r2SCAN predicts that GaIn3Sb2PAs (space group Pm, monoclinic) has a volume of 29.5 Å³ per atom.
RPA@r2SCAN gives SnGe4CSi2 (space group P1, triclinic) an energy of mixing from SnGe5Si2 and SnC5Si2 in the I-4 structure of 63.83 meV/atom.